Mn3Pt(10-11) surface [P6_3/mmc, hexagonal] was studied in DFT (r2SCAN), where its E_vac − EF equals 3.95 eV.

Sr4As2O [I4/mmm, tetragonal] was studied in r2SCAN+rVV10, where its average volume per atom equals 27.1 Å^3/atom.

Within AFQMC on cohesion (with the RPA's size correction), PbCd2Cl6 [P-31m, trigonal] is found to have an AFQMC cohesive energy of 2.89 eV/atom and a correlation fraction of the cohesive energy (E_coh^corr/E_coh) of 34.2 %.

InSiS3 [P-31m] was studied in DFT (r2SCAN) (remark: the crystal is unstable), where its decomposition energy for release of solid S equals 1.11 eV per S atom.